[LAK] Au2HfSc in Fm-3m: density of states within about 0.2 eV of the Fermi energy = 0.811 states/eV per atom, Fermi velocity averaged over the Fermi surface = 4.682 10⁵ m/s
[DFT (r2SCAN)] CuBa2O4 in I4/mmm, lattice fixed to that of Ba2AgO4: density of states within about 0.2 eV of the Fermi energy = 0.685 states/eV per atom
[DFT (r2SCAN)] Al3ZnSr2 in Cm: density of states within about 0.2 eV of the Fermi energy = 0.383 states/eV per atom
[DFT (PBEsol)] AlGa3NAs3 in P3m1: density of states within about 0.2 eV of the Fermi energy = 0.079 states/eV per atom
[hybrid DFT (HSE06)] PdCu4 in I4/m, +2.25% uniaxial strain along [001]: density of states within about 0.2 eV of the Fermi energy = 0.247 states/eV per atom, energy relative to the unstrained structure = 1.449 meV/atom, σ_uniaxial (tensile > 0) = 1.679 GPa
[r²SCAN+rVV10] AlRh in P4mm: density of states within about 0.2 eV of the Fermi energy = 0.510 states/eV per atom
[hybrid DFT (HSE06)] AlCuW2 in Pmmm, lattice fixed to that of Ti2CuAl: density of states within about 0.2 eV of the Fermi energy = 0.445 states/eV per atom, Fermi velocity averaged over the Fermi surface = 5.492 10⁵ m/s
[DFT (r2SCAN)] HfGe in Cmcm: density of states within about 0.2 eV of the Fermi energy = 0.325 states/eV per atom
[HSE03] PbGe in Cm, lattice fixed to that of SnGe: density of states within about 0.2 eV of the Fermi energy = 0.292 states/eV per atom
[GAM] InZn3 in R-3m (remark: doubtful: it relaxed to a cell whose proportions differ from the given one's by over 8%): density of states within about 0.2 eV of the Fermi energy = 0.310 states/eV per atom, Fermi velocity averaged over the Fermi surface = 12.53 10⁵ m/s
[WC] InFe2Ge in Fm-3m (remark: not the ground state): density of states within about 0.2 eV of the Fermi energy = 1.463 states/eV per atom, Fermi velocity averaged over the Fermi surface = 2.369 10⁵ m/s, DOS spin polarization near EF = -48.79 %, largest atomic spin magnetic moment = 1.545 Bohr magnetons
[r²SCAN+SOC] RuMoZr in I4mm, lattice fixed to that of ZrTaRu: density of states within about 0.2 eV of the Fermi energy = 1.249 states/eV per atom, Fermi velocity averaged over the Fermi surface = 2.621 10⁵ m/s
[DFT (r2SCAN)] GaPdNb in P63/mmc: density of states within about 0.2 eV of the Fermi energy = 0.554 states/eV per atom, intraband plasma frequency ωp (isotropic average) = 5.102 eV, bare in-plane plasma frequency ωp,ab = 3.506 eV, bare c-axis plasma frequency ωp,c = 7.316 eV, directionally averaged resistivity–mean free path product = 10.30 10⁻¹⁶ Ω m², resistivity–mean free path product in the basal plane = 18.56 10⁻¹⁶ Ω m²
[DFT (PBEsol)] FeRu2Hf3 in P4/mmm: density of states within about 0.2 eV of the Fermi energy = 0.322 states/eV per atom, DOS spin polarization near EF = 30.02 %, Hill-averaged shear modulus GH = 94.45 GPa, Young's modulus E in the Hill approximation = 245.5 GPa, elastic stiffness coefficient c11 = 373.2 GPa, elastic stiffness coefficient c12 = 121.0 GPa
[DFT (r2SCAN)] Ga5PSb4 in R3m: density of states within about 0.2 eV of the Fermi energy = 0.033 states/eV per atom
[AM05] HfS in P63/mmc: density of states within about 0.2 eV of the Fermi energy = 0.303 states/eV per atom, Fermi velocity averaged over the Fermi surface = 4.979 10⁵ m/s
[DFT-LDA] CoYLa in Immm (remark: doubtful: the average over energy may be far from the value at the Fermi level itself, and can even change the other way): density of states within about 0.2 eV of the Fermi energy = 0.949 states/eV per atom
[DFT-LDA] MgBa3O in Pm-3m, (001) biaxial strain, ε = +2%: density of states within about 0.2 eV of the Fermi energy = 0.989 states/eV per atom, energy relative to the unstrained structure = 2.153 meV/atom, average in-plane normal stress (+ tensile, − compressive) = 0.590 GPa
[DFT (r2SCAN)] Hg4SnS2Te3 in Cm: density of states within about 0.2 eV of the Fermi energy = 0.143 states/eV per atom
[WC] Ti4C2AsP in P-6m2: density of states within about 0.2 eV of the Fermi energy = 0.643 states/eV per atom
[WC] La4O in Pm-3m: density of states within about 0.2 eV of the Fermi energy = 1.118 states/eV per atom
[SCAN] AlTi3C in Pm-3m, +1.5% [110] uniaxial strain: density of states within about 0.2 eV of the Fermi energy = 0.579 states/eV per atom, energy relative to the unstrained structure = 2.649 meV/atom, σ_uniaxial (tensile > 0) = 3.393 GPa
[r²SCAN+rVV10] NiRhCa2Ge2 in P-4m2: density of states within about 0.2 eV of the Fermi energy = 0.856 states/eV per atom
[DFT-LDA] AgPdSc in P63/mmc: density of states within about 0.2 eV of the Fermi energy = 0.627 states/eV per atom
[hybrid DFT (HSE06)] FeMn2Si in F-43m, lattice fixed to that of Mn2FeGe: density of states within about 0.2 eV of the Fermi energy = 0.460 states/eV per atom, DOS spin polarization near EF = -59.16 %, largest atomic spin magnetic moment = 4.198 Bohr magnetons
[DFT (r2SCAN)] MgTi2LaC in P4/mmm (remark: doubtful: the cells may be in different spin or electronic states, so their differences needn't come from the stated change): density of states within about 0.2 eV of the Fermi energy = 1.090 states/eV per atom
[DFT (r2SCAN)] Ga2PdCuSr in I-4m2: density of states within about 0.2 eV of the Fermi energy = 0.427 states/eV per atom, intraband plasma frequency ωp (isotropic average) = 5.534 eV, bare in-plane plasma frequency ωp,ab = 5.650 eV, bare c-axis plasma frequency ωp,c = 5.293 eV, directionally averaged resistivity–mean free path product = 12.83 10⁻¹⁶ Ω m², resistivity–mean free path product in the basal plane = 11.53 10⁻¹⁶ Ω m²
[vdW-DF-cx] SnScSr in P4/nmm: density of states within about 0.2 eV of the Fermi energy = 1.372 states/eV per atom
[hybrid DFT (HSE06)] rock-salt InP in Fm-3m: density of states within about 0.2 eV of the Fermi energy = 0.443 states/eV per atom, Fermi velocity averaged over the Fermi surface = 7.580 10⁵ m/s
[LAK] WTa in Cmme: density of states within about 0.2 eV of the Fermi energy = 0.680 states/eV per atom, Fermi velocity averaged over the Fermi surface = 5.867 10⁵ m/s
[TPSS] SnZrHfC in P63mc: density of states within about 0.2 eV of the Fermi energy = 0.392 states/eV per atom
[hybrid DFT (HSE06)] Ni3FeCo4 in Im-3m: density of states within about 0.2 eV of the Fermi energy = 0.382 states/eV per atom, DOS spin polarization near EF = -16.48 %, largest atomic spin magnetic moment = 3.355 Bohr magnetons